Calculated properties

1. Al3Ir2NiZr3 (No. 189): r2SCAN meta-GGA zirconium 4d occupation number per atom 3.0, normalized first moment of the occupied Zr 4d projected density of states about EF -2.76 eV, nickel 3d occupation number per atom 8.9, normalized first moment of the occupied Ni 3d projected density of states about EF -2.30 eV, iridium 5d occupation number per atom 8.0, normalized first moment of the occupied Ir 5d projected density of states about EF -3.28 eV
2. Sn2Zn2NaCs3 (No. 6): r2SCAN meta-GGA tin 5p occupation number per atom 4.0, occupied Sn 5p band centre relative to the VBM -1.11 eV
3. RhZnGe (I4/mmm): r2SCAN meta-GGA germanium 4p occupation number per atom 2.6, normalized first moment of the occupied Ge 4p projected density of states about EF -4.42 eV
4. TiGaCs2I6 (No. 71): r²SCAN+U+rVV10 cesium 5p occupation number per atom 6.0, occupied Cs 5p band centre relative to the VBM -7.96 eV, gallium 4s occupation number per atom 1.9, occupied Ga 4s band centre relative to the VBM -3.43 eV, gallium 4p occupation number per atom 1.2, titanium 3d occupation number per atom 2.6